DFT results

We ran r2SCAN on HfFeCoB2 (I-4m2) and found that its Hf 5d electron count per atom (filled states) is 3.0, its mean energy of the filled hafnium 5d states measured from the Fermi level is -3.66 eV, its Fe 3d electron count per atom (filled states) is 6.7, its mean energy of the filled iron 3d states measured from the Fermi level is -3.21 eV, its Co 3d electron count per atom (filled states) is 7.8 and its mean energy of the filled cobalt 3d states measured from the Fermi level is -2.67 eV. When MgMn2Au8 (C2/m, No. 12) is calculated with r2SCAN, the Mn 3d electron count per atom (filled states) is 5.5, the mean energy of the filled manganese 3d states measured from the Fermi level is -3.62 eV, the Au 5d electron count per atom (filled states) is 9.8 and the mean energy of the filled gold 5d states measured from the Fermi level is -4.76 eV. We ran r²SCAN+rVV10 on Fr2LiSbBr6 (Fm-3m, No. 225) and found that its Sb 5s electron count per atom (filled states) is 2.0, its occupied Sb 5s band center relative to the valence band maximum is -7.53 eV, its Sb 5p electron count per atom (filled states) is 2.1, its Br 4p electron count per atom (filled states) is 5.6 and its occupied Br 4p band center relative to the valence band maximum is -1.86 eV. We ran r2SCAN on Na4Sc3VSe8 (R-3m, No. 166) and found that its Sc 3d electron count per atom (filled states) is 1.6, its V 3d electron count per atom (filled states) is 3.5, its occupied V 3d band center relative to the valence band maximum is -1.44 eV, its Se 4p electron count per atom (filled states) is 4.9 and its occupied Se 4p band center relative to the valence band maximum is -2.21 eV. When LaNi2Cu10 (Fmmm) is calculated with r2SCAN, the La 5d electron count per atom (filled states) is 2.5, the mean energy of the filled lanthanum 5d states measured from the Fermi level is -3.13 eV, the La 4f electron count per atom (filled states) is 0.2, the mean energy of the filled lanthanum 4f states measured from the Fermi level is -2.29 eV, the Ni 3d electron count per atom (filled states) is 8.9 and the mean energy of the filled nickel 3d states measured from the Fermi level is -1.64 eV. We ran r²SCAN+rVV10 on C16H13NO (P-1, No. 2) and found that its C 2p electron count per atom (filled states) is 2.8, its occupied C 2p band center relative to the valence band maximum is -5.06 eV, its H 1s electron count per atom (filled states) is 0.7, its occupied H 1s band center relative to the valence band maximum is -6.01 eV, its O 2p electron count per atom (filled states) is 4.7 and its occupied O 2p band center relative to the valence band maximum is -3.85 eV. We ran r²SCAN+U on Ba4Fe3O10 (I4/mmm) and found that its Ba 5p electron count per atom (filled states) is 5.9, its mean energy of the filled barium 5p states measured from the Fermi level is -10.42 eV, its Fe 3d electron count per atom (filled states) is 5.7, its mean energy of the filled iron 3d states measured from the Fermi level is -5.89 eV, its O 2p electron count per atom (filled states) is 5.2 and its mean energy of the filled oxygen 2p states measured from the Fermi level is -2.15 eV. When Na2VBr4 (Cmmm, No. 65) is calculated with r²SCAN+U+rVV10, the V 3d electron count per atom (filled states) is 3.6, the occupied V 3d band center relative to the valence band maximum is -0.83 eV, the Br 4p electron count per atom (filled states) is 5.6 and the occupied Br 4p band center relative to the valence band maximum is -2.92 eV. We ran r2SCAN on BaMg5Ga3 (Cmcm, No. 63) and found that its Ba 5p electron count per atom (filled states) is 6.0, its mean energy of the filled barium 5p states measured from the Fermi level is -13.91 eV, its Ga 4s electron count per atom (filled states) is 1.7, its mean energy of the filled gallium 4s states measured from the Fermi level is -6.09 eV, its Ga 4p electron count per atom (filled states) is 3.5 and its mean energy of the filled gallium 4p states measured from the Fermi level is -1.81 eV. We ran r²SCAN+rVV10 on AgCuZnSiTe4 (I-4, No. 82) and found that its Si 3p electron count per atom (filled states) is 2.5, its Te 5s electron count per atom (filled states) is 1.8, its occupied Te 5s band center relative to the valence band maximum is -11.81 eV, its Te 5p electron count per atom (filled states) is 4.6 and its occupied Te 5p band center relative to the valence band maximum is -3.29 eV. When ScZrCu6 (Pmm2, No. 25) is calculated with r2SCAN, the Sc 3d electron count per atom (filled states) is 2.0, the mean energy of the filled scandium 3d states measured from the Fermi level is -2.39 eV, the Zr 4d electron count per atom (filled states) is 3.4, the mean energy of the filled zirconium 4d states measured from the Fermi level is -2.55 eV, the Cu 3d electron count per atom (filled states) is 9.7 and the mean energy of the filled copper 3d states measured from the Fermi level is -3.31 eV. We ran r2SCAN on K2PbCr2O8 (R-3m, No. 166) and found that its K 3p electron count per atom (filled states) is 6.0, its occupied K 3p band center relative to the valence band maximum is -11.05 eV, its Pb 6s electron count per atom (filled states) is 1.9, its occupied Pb 6s band center relative to the valence band maximum is -5.11 eV, its Pb 6p electron count per atom (filled states) is 0.7 and its occupied Pb 6p band center relative to the valence band maximum is -3.23 eV. We ran r2SCAN on Cs4UO5 (I4/m) and found that its Cs 5p electron count per atom (filled states) is 5.9, its occupied Cs 5p band center relative to the valence band maximum is -7.91 eV, its U 6d electron count per atom (filled states) is 1.8, its occupied U 6d band center relative to the valence band maximum is -2.58 eV, its U 5f electron count per atom (filled states) is 2.5 and its occupied U 5f band center relative to the valence band maximum is -1.51 eV. We ran r2SCAN on ZrNiPdAl5 (I4mm, No. 107) and found that its Zr 4d electron count per atom (filled states) is 3.6, its mean energy of the filled zirconium 4d states measured from the Fermi level is -2.29 eV, its Ni 3d electron count per atom (filled states) is 9.0, its mean energy of the filled nickel 3d states measured from the Fermi level is -2.19 eV, its Pd 4d electron count per atom (filled states) is 9.3 and its mean energy of the filled palladium 4d states measured from the Fermi level is -4.61 eV. We ran r2SCAN on CaCoBN (P4/nmm, No. 129) and found that its Co 3d electron count per atom (filled states) is 7.8, its mean energy of the filled cobalt 3d states measured from the Fermi level is -2.39 eV, its B 2p electron count per atom (filled states) is 2.3, its mean energy of the filled boron 2p states measured from the Fermi level is -4.54 eV, its N 2p electron count per atom (filled states) is 4.4 and its mean energy of the filled nitrogen 2p states measured from the Fermi level is -3.83 eV. We ran r2SCAN on ScMgIn (P-62m, No. 189) and found that its Sc 3d electron count per atom (filled states) is 1.8, its mean energy of the filled scandium 3d states measured from the Fermi level is -1.47 eV, its In 5s electron count per atom (filled states) is 1.4, its mean energy of the filled indium 5s states measured from the Fermi level is -6.11 eV, its In 5p electron count per atom (filled states) is 3.4 and its mean energy of the filled indium 5p states measured from the Fermi level is -2.15 eV. We ran r2SCAN on Li2TaNbSe4 (P-6m2, No. 187) and found that its Ta 5d electron count per atom (filled states) is 4.1, its occupied Ta 5d band center relative to the valence band maximum is -3.24 eV, its Nb 4d electron count per atom (filled states) is 4.2, its occupied Nb 4d band center relative to the valence band maximum is -3.23 eV, its Se 4p electron count per atom (filled states) is 4.6 and its occupied Se 4p band center relative to the valence band maximum is -4.42 eV. When Zr2RhZn2In6 (P4/mmm, No. 123) is calculated with r2SCAN, the Zr 4d electron count per atom (filled states) is 3.5, the mean energy of the filled zirconium 4d states measured from the Fermi level is -2.05 eV, the Rh 4d electron count per atom (filled states) is 8.5, the mean energy of the filled rhodium 4d states measured from the Fermi level is -2.79 eV, the Zn 3d electron count per atom (filled states) is 9.9 and the mean energy of the filled zinc 3d states measured from the Fermi level is -7.58 eV. When BiTaW2O10 (Amm2, No. 38) is calculated with r2SCAN, the Bi 6s electron count per atom (filled states) is 1.8, the occupied Bi 6s band center relative to the valence band maximum is -8.29 eV, the Bi 6p electron count per atom (filled states) is 1.3, the occupied Bi 6p band center relative to the valence band maximum is -3.59 eV, the Ta 5d electron count per atom (filled states) is 2.3 and the occupied Ta 5d band center relative to the valence band maximum is -4.89 eV. We ran r2SCAN on YbAg2Si2 (I4/mmm, No. 139) and found that its Yb 5d electron count per atom (filled states) is 2.0, its mean energy of the filled ytterbium 5d states measured from the Fermi level is -3.82 eV, its Yb 4f electron count per atom (filled states) is 13.7, its mean energy of the filled ytterbium 4f states measured from the Fermi level is -0.32 eV, its Ag 4d electron count per atom (filled states) is 9.7 and its mean energy of the filled silver 4d states measured from the Fermi level is -5.60 eV. When C8H7NO2 (P21) is calculated with r²SCAN+rVV10, the N 2p electron count per atom (filled states) is 3.6 and the occupied N 2p band center relative to the valence band maximum is -6.17 eV. We ran r2SCAN on Sc5Pd4Ga (P4/mmm, No. 123) and found that its Sc 3d electron count per atom (filled states) is 1.8, its mean energy of the filled scandium 3d states measured from the Fermi level is -2.33 eV, its Pd 4d electron count per atom (filled states) is 9.3, its mean energy of the filled palladium 4d states measured from the Fermi level is -3.68 eV, its Ga 4s electron count per atom (filled states) is 1.2 and its mean energy of the filled gallium 4s states measured from the Fermi level is -6.57 eV. When monoclinic GeAs (C2/m) is calculated with r²SCAN+rVV10, the Ge 4s electron count per atom (filled states) is 1.3, the occupied Ge 4s band center relative to the valence band maximum is -9.36 eV, the Ge 4p electron count per atom (filled states) is 2.5, the As 4s electron count per atom (filled states) is 1.7, the occupied As 4s band center relative to the valence band maximum is -10.75 eV and the As 4p electron count per atom (filled states) is 3.4. We ran r2SCAN on Y2CrAuC (P4/mmm, No. 123) and found that its Y 4d electron count per atom (filled states) is 2.0, its mean energy of the filled yttrium 4d states measured from the Fermi level is -2.40 eV, its Cr 3d electron count per atom (filled states) is 4.9, its mean energy of the filled chromium 3d states measured from the Fermi level is -2.12 eV, its Au 5d electron count per atom (filled states) is 9.6 and its mean energy of the filled gold 5d states measured from the Fermi level is -4.64 eV.